Simulation summary

triclinic ordered Hf₀.₇₅Zr₀.₂₅O₂ (space group P1̄) by DFT-r2SCAN -> electron polaron coupling constant α 2.93, e⁻ polaron binding energy 246 meV, conduction-band polaron mass 3.7 m0, hole Fröhlich coupling constant 3.59, binding energy E_pol of a hole polaron 304 meV, hole effective mass including the polaron correction 6.4 m0
monoclinic NaSr₄Sb₃O₁₂ (space group P2₁/c), for T = 300 K by DFT-r2SCAN -> percentage ratio of third-order to harmonic forces under classical thermal sampling 15, four-phonon share of heat-carrying phonon scattering in per cent 9, off-diagonal contribution to lattice thermal conductivity in percent 25
monoclinic K₃Na₂LiTeO₆ (space group Cc) by DFT-r2SCAN -> elastic modulus c44 18.4 GPa, elastic modulus c55 53.6 GPa, elastic modulus c66 27.0 GPa, elastic modulus c15 6.1 GPa, elastic modulus c25 0.0 GPa, elastic modulus c35 1.4 GPa
tetragonal AgCu₂AsTe₄ (space group I4̄2m) by r²SCAN+rVV10 -> mean on-site force constant Φii of Ag 57 N/m, mean on-site force constant Φii of Cu 79 N/m, mean on-site force constant Φii of As 132 N/m, mean on-site force constant Φii of Te 112 N/m
monoclinic Sr₂Sb₂O₂Se₃ (space group C2/m), holes by HSE06 + SOC -> thermopower S with 1e+18 carriers/cm³ at 900 K 585 μV/K, thermopower S with 1e+19 carriers/cm³ at 900 K 395 μV/K, thermopower S with 1e+20 carriers/cm³ at 900 K 215 μV/K, thermopower S with 1e+21 carriers/cm³ at 900 K 82 μV/K
hexagonal ordered Sc₁.₅In₀.₅N (space group P6₃/mmc) by DFT-r2SCAN -> first moment of the normalized scandium partial phonon density of states 265 cm^-1, first moment of the normalized indium partial phonon density of states 102 cm^-1, first moment of the normalized nitrogen partial phonon density of states 463 cm^-1
orthorhombic cadmium beryllium oxide (Cd₂BeO₃) (space group Cmc2₁) by DFT-r2SCAN -> % change in a per 1% change in cell volume 0.33, relative change in lattice constant b (%) for a volume expansion of 1% 0.26, per cent change in c-axis length for a unit-cell volume change of 1 per cent 0.41
tetragonal copper cadmium gallium telluride (CuCd₂GaTe₄) (space group I4̄2m) by r²SCAN+rVV10 -> √⟨u_c²⟩ of Cu at 298 K 0.144 angstrom, rms vibrational amplitude of copper in a direction perpendicular to c at 298 K 0.143 angstrom, √⟨u_c²⟩ of Cd at 298 K 0.135 angstrom, rms vibrational amplitude of cadmium in a direction perpendicular to c at 298 K 0.144 angstrom, √⟨u_c²⟩ of Ga at 298 K 0.118 angstrom, rms vibrational amplitude of gallium in a direction perpendicular to c at 298 K 0.119 angstrom
monoclinic sodium hafnium fluoride (Na₅Hf₂F₁₃) (space group C2/m), holes by HSE06 + SOC (remark: The holes are so heavy that they may hop rather than move in bands, which the calculation assumes) -> thermopower S with 1e+18 carriers/cm³ at 900 K 851 μV/K, thermopower S with 1e+19 carriers/cm³ at 900 K 653 μV/K, thermopower S with 1e+20 carriers/cm³ at 900 K 454 μV/K, thermopower S with 1e+21 carriers/cm³ at 900 K 255 μV/K
rhombohedral copper iron tin sulfide (Cu₂FeSn₃S₈) (space group R3̄m) by r²SCAN+U and PBEsol+U -> high-frequency dielectric constant 11.7, ionic part of the relative permittivity 4.98, index of refraction (n) 3.42, birefringence 0.047, reflectivity below the band gap 0.299, αel 52.3 Å³ per formula unit
monoclinic SrGeV₂O₈ (space group C2/c), for T = 300 K by DFT-r2SCAN -> percentage ratio of third-order to harmonic forces under classical thermal sampling 14, four-phonon share of heat-carrying phonon scattering in per cent 8, off-diagonal contribution to lattice thermal conductivity in percent 15
triclinic SrCo₂(PO₄)₂ (space group P1̄) by r²SCAN+U (remark: without LO-TO splitting) -> highest Γ-point phonon frequency 1157 cm^-1
tetragonal copper titanium sulfide (Cu₄TiS₄) (space group I4̄2m), n-type conduction by HSE06 + SOC -> thermopower S with 1e+18 carriers/cm³ at 600 K -699 μV/K, thermopower S with 1e+19 carriers/cm³ at 600 K -501 μV/K, thermopower S with 1e+20 carriers/cm³ at 600 K -305 μV/K, thermopower S with 1e+21 carriers/cm³ at 600 K -132 μV/K
monoclinic ordered Sc₂Te₂.₅S₀.₅ (space group C2/m) by r²SCAN + SOC (remark: The undoped crystal's own electrons and holes change the coefficient by 10 μV/K or more up to 10²¹ per cm³ at 300 K, up to 10²¹ at 600 K and up to 10²¹ at 900 K, and the second set's often at heavier doping and lower temperature too. Those values, of which some even have their sign reversed, hang on the overlap, and on giving electrons and holes the same relaxation time. r2SCAN can close a real gap) -> number density of carriers of each sign without doping at room temperature 3.2e+20 cm⁻³, number density of carriers of each sign without doping at 600 K 3.8e+20 cm⁻³, number density of carriers of each sign without doping at 900 K 4.7e+20 cm⁻³
defect chalcopyrite ZnGa2S4 (space group I-4) by DFT-r2SCAN -> vibrational free energy at 50 K 42 meV per atom, vibrational free energy at 100 K 39 meV per atom, vibrational free energy at 200 K 24 meV per atom, vibrational free energy at 298 K 0.0 meV per atom, vibrational free energy at 600 K -115 meV per atom, vibrational free energy at 1000 K -327 meV per atom
orthorhombic MnGeO₄ (space group Cmmm), for T = 300 K by r²SCAN+U -> 50% thermal conductivity accumulation frequency at 100 nm grain size 187 cm^-1, 90% thermal conductivity accumulation frequency at 100 nm grain size 355 cm^-1
orthorhombic Sr₂GeO₄ (space group Ama2) by DFT-r2SCAN -> largest phonon frequency in the Brillouin zone 768 cm^-1, ωLO,max at Γ 768 cm^-1, phonon band centre 313 cm^-1, Debye temperature from the mean phonon frequency 600 K, widest gap in the phonon density of states 178 cm^-1, ZPE 58.2 meV per atom
CuZn2(PO4)2 (space group P-1), at 600 K by DFT-r2SCAN -> Λ_median of heat-carrying phonons 20 nm, median group velocity of heat-carrying phonons 2.9 km/s, median relaxation time of heat-carrying phonons 4.9 ps
orthorhombic titanium oxide (TiO₂) (space group Pnma), holes by HSE06 + SOC -> thermopower S with 1e+18 carriers/cm³ at 900 K 853 μV/K, thermopower S with 1e+19 carriers/cm³ at 900 K 655 μV/K, thermopower S with 1e+20 carriers/cm³ at 900 K 457 μV/K, thermopower S with 1e+21 carriers/cm³ at 900 K 260 μV/K
Ti₂GaN MAX phase by DFT-r2SCAN -> Tc (μ* = 0.10) 0.12 K, Tc (μ* = 0.16) 0.00 K
double perovskite La₂MgPtO₆, for T = 300 K by DFT-r2SCAN -> percentage ratio of third-order to harmonic forces under classical thermal sampling 15, four-phonon share of heat-carrying phonon scattering in per cent 5, off-diagonal contribution to lattice thermal conductivity in percent 7
monoclinic zirconium titanium palladium arsenide (Zr₂TiPd₄As₄) (space group Pm), n-type conduction by HSE06 + SOC -> thermopower S with 1e+18 carriers/cm³ at 600 K -4 μV/K, thermopower S with 1e+19 carriers/cm³ at 600 K -4 μV/K, thermopower S with 1e+20 carriers/cm³ at 600 K -6 μV/K, thermopower S with 1e+21 carriers/cm³ at 600 K -24 μV/K
tetragonal Ba₂Mn₃As₂O₂ (space group I4/mmm) by DFT-r2SCAN -> % change in a per 1% change in cell volume 0.23, per cent change in c-axis length for a unit-cell volume change of 1 per cent 0.54
SrIrP (space group P213) by PBEsol + SOC -> highest phonon energy ħω_max 52 meV